| Crystal | Symmetry | Theory | Real part of the dielectric constant at a wavelength of 633 nm | ε″(633 nm) |
|---|---|---|---|---|
| Ba<sub>4</sub>Pd<sub>3</sub>Pt | Pmm2, orthorhombic | r2SCAN meta-GGA | 4.0 | 11 |